[DFT (PBEsol)] Tc3Ni (Pm-3m): E_f = -0.01 eV/atom
[DFT (PBEsol)] SnS, nanosheet: electron affinity (EA) = 3.17 eV
[PW91] HfWTe8 (P422) (remark: doubtful: it includes the strain energy of another functional's geometry): E_f = -0.22 eV/atom
[DFT (PBEsol)] InGaS2 (Pmn21): a-axis length = 3.773 Å, length of lattice vector b = 4.464 Å, lattice parameter c = 10.14 Å
[MACE-MPA-0 (machine-learned potential)] Mg4ZnHg3Se2Te6 (Cm): volume per atom = 33.2 Å3/atom
[DFT (PBEsol)] Al4P3As (P-4m2), biaxially strained by +1.5% in the (001) plane: calculated widest band gap in the vicinity of the Fermi level = 1.309 eV, calculated energy of the lowest unoccupied state relative to the highest occupied state = 1.309 eV
[DFT (PBEsol)] rocksalt ZrC (001), 9.3 Å thick: mean nearest-neighbour (NN) spacing = 2.284 Å, film thickness (nucleus to nucleus) = 6.983 Å, minimum interatomic distance = 2.239 Å
[PBE+D3(BJ)] WV2MoO10 (P-4), nanosheet, 1 layer thick: total magnetic moment per atom = 0.14 Bohr magnetons per atom
[DFT (PBEsol)] RbSr3AsSe2 (P4/mmm), Sn substituting for As, 1 in 4: ΔE_sub = 1.57 eV
[DFT (PBE)] NbSiC2 (P63mc): E_f = 0.09 eV/atom
[DFT (PBEsol)] Ga2Al3As5 (R3m), (11-20) surface, 6.1 Å film: calculated band gap = 0.30 eV
[DFT (PBEsol)] SnC (P63mc), neutral Sn vacancy (site 2 of 2), 32-atom cell (remark: doubtful): net μ_spin per cell = 0.420 Bohr magnetons, largest local magnetic moment (spin contribution) = 0.274 Bohr magnetons
[RPBE] Sc3InAlN5 (110) (I4mm), 8.8 Å thick: electron affinity (EA) = 2.38 eV
[r2SCAN meta-GGA] Cu4InGa3O8 (P2/m): E_f = -1.43 eV/atom
[PET-MAD-S 1.6 (machine-learned potential)] NbSiAs (100) (P4/nmm), 5.2 Å thick: surface energy γ = 2.10 J/m²
[DFT-LDA] Ni3Al4 (P-1): electronic DOS in a window of about ±0.4 eV centered on the Fermi energy = 0.500 states/eV per atom
[CHGNet 0.3.0+D3(BJ) (machine-learned potential)] Sn4TeS3Se4 (P3m1): volume per atom = 24.4 Å3/atom
[DFT (PBEsol)] BaSrZrSnO6 (Pmmm): conduction-band effective mass = 0.40 m₀
[DFT (PBEsol)] Ta2NbSnTe4Se4, nanosheet (remark: doubtful: it includes the strain energy of another functional's geometry): mixing enthalpy ΔH_mix with respect to TaNbTe2Se2 and TaSnTe2Se2 in the same 2D structure = 36.53 meV/atom
[PET-OMat-S (machine-learned potential)] WAlBi (I4mm), neutral Al monovacancy (V_Al), pure-element reservoirs, 27-atom supercell: defect formation enthalpy ΔHf = 0.97 eV
[revPBE] B27 TiSi (100), 13.1 Å thick: E_vac − EF = 2.80 eV
[DFT (PBEsol)] CoNiGeSi (Pmm2), Cu substituting for Ni, 25% Cu: a-axis length = 3.176 Å, length of lattice vector b = 3.175 Å, lattice parameter c = 4.748 Å, average of the 6 shortest interatomic distances from the doping site = 2.436 Å, volume change per atom = 1.272 %
[PET-OMat-S (machine-learned potential)] Ni3RuAl4 (Im-3m): E_f = -0.68 eV/atom
[DFT (PBEsol)] NaLiNb2O6 (R3): volume per atom = 11.9 Å3/atom